Simulation summary

Compound & Space group & experimental value & Functional & Remark & Result \\
\hline
ZrO$_{2}$–HfRu interface & - & - & r2SCAN meta-GGA & a learned potential made the glass; this method failed a lab check: effective work function on HfO₂ & metal gate effective work function 3.87 eV \\
CdITe & C2/m & - & r²SCAN+rVV10 & - & volume 37.0 Å3/atom \\
P-3m1 ZrTe2(0001) on P63/mmc Mg(0001) & - & - & r²SCAN+rVV10 & - & work of separation 0.628 J m⁻²; d$_{min}$ (film–substrate) 2.87 angstrom; contact potential V$_{c}$ 1.12 eV \\
Si (001) contacted by Ti$_{3}$SiC$_{2}$ & - & - & r2SCAN meta-GGA & - & interfacial energy per unit area (γ$_{int}$) 1.28 J m⁻² \\
Sn(100) on Sr2TiO4(001) (K2NiF4 structure) & - & - & r²SCAN+rVV10 with HSE06 band edges & - & φ$_{Bn}$ 0.503 eV \\
CuPd(110) on BaO-ended BaZrO3(001) (cubic perovskite structure) & - & - & r²SCAN+rVV10 & this method failed a lab check: a work of adhesion's change between two substrates & work of separation 1.07 J m⁻²; work of adhesion (capped at twice the metal surface energy) 1.07 J m⁻²; contact angle (CA) 117 ° \\
Fm-3m Pt(111) on Pmmn Ag3Sn(100) & - & - & r²SCAN+rVV10 & - & work of separation 2.99 J m⁻²; d$_{min}$ (film–substrate) 2.62 angstrom; contact potential V$_{c}$ 1.32 eV \\
Al$_{0.125}$Ga$_{0.875}$N/Al$_{0.875}$Ga$_{0.125}$N heterojunction, strained to Al$_{0.1875}$Ga$_{0.8125}$N (0001) & - & - & HSE06 with spin–orbit coupling & this method failed a lab check: barrier for holes & ΔE$_{v}$ (first layer relative to the second layer) 0.425 eV \\
film of Ir (110) on Dy$_{2}$O$_{3}$ (110) & - & - & r²SCAN+rVV10 & - & d$_{min}$ (film–substrate) 2.03 angstrom; interface dipole barrier 2.76 eV \\
film of YMg (100) on Y$_{3}$GaO$_{6}$ (110) & - & - & r²SCAN+rVV10 & - & d$_{min}$ (film–substrate) 2.03 angstrom; interface dipole barrier 0.899 eV \\
P63/mmc MoSe2(0001) on P63/mmc WSe2(0001), fit 2 & - & the interface of WSe2 with MoSe2: valence band offset 300 meV (WSe2's edge is the higher, monolayer heterobilayer, valence band edge at K, sub-micrometer ARPES) & r²SCAN+rVV10 with HSE06 band edges & - & ΔE$_{v}$ (film relative to the substrate) -0.235 eV; ΔE$_{c}$ (film relative to the substrate) -0.250 eV \\
ZrO$_{2}$–W$_{3}$Pd interface & - & - & r²SCAN with HSE06 band edges & a learned potential made the glass; doubtful & φ$_{Bp}$ 3.80 eV \\
Al (111) contact to ZrS$_{3}$ (001) & - & - & r²SCAN+rVV10 with HSE06 band edges & this method failed a lab check: a barrier's change between two metals on one substrate & φ$_{Bn}$ 0.229 eV; φ$_{Bp}$ 1.74 eV \\
GaO$_{4}$Sb & I4$_{1}$md & GaO4Sb (tetragonal, P42/mnm): density 6.57 g/cm³ & r2SCAN meta-GGA & - & crystallographic density D$_{x}$ 6.58 g/cc; formation energy with respect to competing phases -102 meV atom⁻¹; cohesion energy 4.59 eV/atom \\
Si (111) with a Ba$_{5}$Nb$_{4}$O$_{15}$ (0001) overlayer & - & - & r²SCAN+rVV10 with HSE06 band edges & - & ΔE$_{v}$ (film relative to the substrate) -1.74 eV; ΔE$_{c}$ (film relative to the substrate) 1.24 eV \\
Au (100) contact to SnO$_{2}$ (110) & - & Au on SnO2: Schottky barrier for electrons 0.98 eV (298 K, photoresponse) & r²SCAN+rVV10 with HSE06 band edges & this method failed a lab check: a barrier's change between two metals on one substrate & φ$_{Bn}$ -0.0490 eV; φ$_{Bp}$ 2.90 eV \\
ML phosphorene contacted by AuIn$_{2}$ (111) & - & - & r²SCAN+rVV10 & - & W$_{ad}$ (unrelaxed) 0.589 J m⁻²; interface distance d 2.73 angstrom; WF of the contact 4.23 eV; sheet-induced vacuum level shift 0.187 eV \\
CaHfO$_{3}$/Ba$_{0.5}$Ca$_{0.5}$Sn$_{0.75}$Ti$_{0.25}$O$_{3}$ heterojunction, strained to Ba$_{0.5}$Ca$_{0.5}$Sn$_{0.75}$Ti$_{0.25}$O$_{3}$ (001) & - & - & a dielectric-dependent hybrid with spin–orbit coupling & - & ΔE$_{v}$ (first layer relative to the second layer) 0.141 eV; calculated E$_{g}$(first layer) 6.67 eV; calculated E$_{g}$(second layer) 4.98 eV \\
Pt (111) contact to tetragonal GeO$_{2}$ (100) & - & - & r²SCAN+rVV10 with HSE06 band edges & this method failed a lab check: a barrier's change between two metals on one substrate & φ$_{Bn}$ 0.621 eV; φ$_{Bp}$ 3.13 eV \\
film of TmTl (100) on Ba$_{2}$PbO$_{4}$ (001) & - & - & r²SCAN+rVV10 & - & d$_{min}$ (film–substrate) 2.07 angstrom; interface dipole barrier 1.32 eV \\
Pm-3m AuZn(110) on I41/amd HfSiO4(101) & - & - & r²SCAN+rVV10 & - & d$_{min}$ (film–substrate) 2.14 angstrom; interface dipole barrier 1.37 eV \\
film of ScSi (111) on CdCN$_{2}$ (01-12) & - & - & r²SCAN+rVV10 & - & d$_{min}$ (film–substrate) 2.16 angstrom; interface dipole barrier 0.266 eV \\
film of YPt$_{2}$ (100) on RuS$_{2}$ (100) & - & - & r²SCAN+rVV10 & - & d$_{min}$ (film–substrate) 2.33 angstrom; interface dipole barrier -1.55 eV \\
Gd$_{2}$O$_{3}$ (110) with a GaSb (110) overlayer & - & - & r²SCAN+rVV10 with HSE06 band edges & 4f levels left out & ΔE$_{v}$ (film relative to the substrate) 2.46 eV; ΔE$_{c}$ (film relative to the substrate) -2.32 eV \\